{"formula": "CW", "sg": "P-6m2, #187", "case": "vacancy-assisted Li migration, replacing tungsten, with a tungsten-site vacancy as its partner", "xc": "PBEsol on r2SCAN geometries", "remark": "the same calculation in r2SCAN missed its lab check", "extrinsic diffusion activation energy (fixed vacancy concentration) [eV]": 2.55}
{"formula": "isolated slab with 5 metal-atom layers built from bulk ferroelectric Pca21 HfO2 in the (111) orientation", "case": "polar axis: c, biaxial strain: +3%, adsorbates: none", "xc": "r2SCAN+rVV10", "remark": "not checked against measurements", "in-plane stress σ along the 7.32 Å cell vector (bulk reference at the same strain, + tensile, − compressive) [GPa]": 9.93, "σyy of the identically strained bulk (in-plane y ⊥ 7.32 Å lattice vector, tensile > 0) [GPa]": 9.89, "absolute value of the bulk shear stress τxy at the film's strain (x along the 7.32 Å lattice vector, z along the film normal) [GPa]": 1.19}
{"formula": "normal Si-Si bond near the interface between nitrided SiO2 and Si(001)", "case": "1.2 Å into the Si from interface 1, total charge 0, reaction: Si-Si + H2S → Si-SH + H-Si", "xc": "HSE06 + transition-state theory with a kT/h prefactor", "remark": "one path at one site in one model; not checked against measurements", "log10 of the ZPE-corrected forward rate constant in s⁻¹ at 125 °C": -12.4, "log10 of the ZPE-corrected forward rate constant in s⁻¹ at 400 °C": -1.8, "base-10 logarithm of the reverse rate constant (s⁻¹) including zero-point energy at 125 °C": 0.1, "base-10 logarithm of the reverse rate constant (s⁻¹) including zero-point energy at 400 °C": 5.6}
{"formula": "Ni2Si", "sg": "Pnma, #62", "case": "free-standing [001] NW (diameter 0.64 nm), modeled as a periodic Ni14Si7 cell of 21 atoms", "xc": "RPBE on rescaled r2SCAN geometries", "remark": "not checked against measurements", "energy ΔE above the bulk crystalline phase (T = 0 K) [eV atom⁻¹]": 0.812, "energy relative to bulk, normalised to the nominal surface area (T = 0 K) [J/m²]": 1.87}
{"formula": "AlAu", "sg": "P2_1/m, #11", "case": "Au self-interstitial (Au(i)), angle between the a and c axes of 92°", "xc": "DFT-r2SCAN", "remark": "this method missed its lab check on diffusion in compounds", "total diffusion activation energy, E_form + E_mig, across (001) in the stoichiometric crystal at 300 °C [eV]": 2.88}
{"formula": "Cl at the coincidence interface of Ir(111) with Si-terminated 3C-SiC(111)", "case": "one solute atom per 0.77 nm², matched at 4:3 surface cells, rotated by 30°, SiC strained by 1.9% and 1.9%", "xc": "RPBE", "remark": "the same calculation in r2SCAN missed its lab check; an idealized interface, with no sites tried inside the SiC; the conductor would break within itself first", "Δ(2γ_int) per solute atom in the Rice-Wang model, solute on the Ir fracture surface (negative = embrittling) [eV]": -4.10}
{"formula": "amorphous 3:1:2 indium-gallium-zinc oxide", "case": "O atom (bonded to 2 In and 1 Zn; to 2 In, 1 Ga and 1 Zn without the defect; 2.34 Å from the defect) at an O vacancy holding one H (charge -1; as H on metal; the missing O was bonded to 3 In and 1 Zn; nearest metals Zn at 1.7 Å, In at 2.1 Å, In at 2.4 Å, In at 2.5 Å and In at 3.5 Å)", "xc": "HSE06 on r2SCAN geometries", "remark": "such values missed their lab check; a learned potential made the glass; it may ionize in a larger cell; metals trap two of the electrons, and in HSE06 such forms are almost never as stable as charge +1", "C_Q(¹⁷O) [MHz]": -2.56}
{"formula": "(O_Se–V_Se) pair, both in one Se plane, in free-standing trigonal-prismatic (2H) monolayer MoSe2", "xc": "r2SCAN+rVV10", "remark": "such values missed their lab check", "ε(+/0) − Ev [eV]": -0.28, "Ec − ε(+/0) [eV]": 1.85, "charge-state transition energy E(+1/0) on the absolute vacuum scale [eV]": -5.86, "ε(0/-) − Ev [eV]": 1.30, "Ec − ε(0/-) [eV]": 0.27, "charge-state transition energy E(0/-1) on the absolute vacuum scale [eV]": -4.28}